DFT results

| compound | symmetry | system | theory | remark | result |
|---|---|---|---|---|---|
| HgZn2S2Te | P3m1, trigonal | - | PBEsol0 | - | theoretical largest spacing between adjacent energy levels near the Fermi level 0.689 eV; theoretical energy of the lowest unoccupied state relative to the highest occupied state 0.689 eV |
| intermetallic Mg14CrGa | P-6m2, hexagonal | - | SCAN+rVV10 | - | mean density of states in a window of roughly ±0.4 eV centred on E_F 0.344 states/eV per atom; spin polarization P close to the Fermi level -5.52 %; maximum atom-resolved spin moment 4.041 μ_B |
| HgPbO3 | R-3 | (11-20) surface, 8.7 Å film | LDA | - | electron affinity χ 6.64 eV |
| AlIn3Ga6P10 | P1 | - | optB88-vdW | - | m_h* (harmonic average over directions) 0.224 m_e |
| intermetallic Ta4Ni5Sn5 | I-4, tetragonal | V_Sn^{0} (9-fold site), 28-site supercell, all Δμ = 0 relative to the elemental phases | PBEsol | - | E_f 4.87 eV |
| scandium tribromide (ScBr3) | - | atomically thin sheet | r2SCAN+D3(BJ)-ATM | - | electron affinity χ 4.13 eV |
| HfPo | P6_3/mmc, hexagonal | V_Po^{0}, 36-atom cell, Hf-rich growth conditions | PET-MAD-S 1.6 (machine-learned potential) | - | E_f 0.35 eV |
| sodium thorium fluoride Na2ThF6 | P-31m, trigonal | (11-20) surface, 11.3 Å thick film | r2SCAN | - | surface energy per unit area 0.46 J m⁻² |
| L12 USn3 | - | - | HLE17 | not the ground state; doubtful | net magnetization 0.86 μ_B/atom |
| ordered ScAs0.5Sb0.5 | P4/mmm, tetragonal | (110) surface, 11.2 Å thick film | PBEsol | - | surface energy per unit area 0.62 J m⁻² |
| hafnium zirconium nitride Hf6Zr2N | Fm-3m, cubic | - | PBEsol | - | bulk modulus K 124 GPa |
| strontium niobium oxide Sr4Nb3O10 | I4/mmm, tetragonal | V_Sr^{0} (12-fold site), supercell of 34 atoms | r2SCAN | - | mean density of states in a window of roughly ±0.4 eV centred on E_F 0.213 states/eV per atom |
| intermetallic TiCoNiZn | I-4m2, tetragonal | (100) surface, 5.8 Å thick film | HSE06 | - | E_vac − E_F 4.19 eV |
| ordered In0.25Ga0.75As0.5Sb0.5 | C2, monoclinic | V_In^{0}, 32-site supercell, all Δμ = 0 relative to the elemental phases | HSE06 | doubtful: it includes the strain energy of another functional's geometry | E_f 3.25 eV |
| MnBiAsO5 | P-1 | Ni substituting for Mn, 1 in 4 | HISS | - | theoretical largest spacing between adjacent energy levels near the Fermi level 4.710 eV; theoretical energy of the lowest unoccupied state relative to the highest occupied state 4.710 eV; total spin moment m_s of the cell 3 μ_B; maximum atom-resolved spin moment 4.432 μ_B |
| intermetallic Ni2CuIn2 | P3m1, trigonal | (11-20) surface, 8.4 Å thick film | r2SCAN | - | surface energy per unit area 1.14 J m⁻² |